Simulation summary

Within MACE-MPA-0 (machine-learned potential), fluorite-type PtAl2 in Fm-3m is found to have a bulk modulus of 117 GPa.
tetragonal ordered Cd0.25Zn0.5Hg0.25Te in I-4, tetragonal was studied in Stillinger-Weber (force field), where its bulk modulus equals 48 GPa.
Within PET-OMAD-S (machine-learned potential), cubic PtSbSe in P2_13, cubic is found to have a bulk modulus of 102 GPa.
Within PET-OMat-S (machine-learned potential), orthorhombic strontium magnesium selenide Sr2MgSe3 in Immm, orthorhombic is found to have a bulk modulus of 44 GPa.
Within PBEsol, YPd5Al4 in P4/mmm is found to have a bulk modulus of 149 GPa.
Within PET-OMat-S (machine-learned potential), tetragonal Ni5In2Pb intermetallic in I4/mmm, tetragonal is found to have a bulk modulus of 126 GPa.
Within PBEsol, NaSc2SbO6 in R3 (on the lattice of NaSc2BiO6) is found to have a bulk modulus of 105 GPa.
tetragonal CoRu2Pd intermetallic in P4/mmm, tetragonal was studied in MACE-MPA-0 (machine-learned potential), where its bulk modulus equals 258 GPa.